A free-standing 0.18 nm thick (111) film of Mo (Im-3m) (2 atomic layers, 300 K, current along [1-21]) was studied in RPBE on rescaled r2SCAN geometries (remark: not checked against measurements), where its ballistic conductance per unit width at E − EF = -0.2 eV equals 0.000 G₀/nm, its ballistic conductance per unit width at E − EF = -0.1 eV equals 0.000 G₀/nm, its ballistic conductance per unit width at E − EF = +0.1 eV equals 0.000 G₀/nm and its ballistic conductance per unit width at E − EF = +0.2 eV equals 0.000 G₀/nm.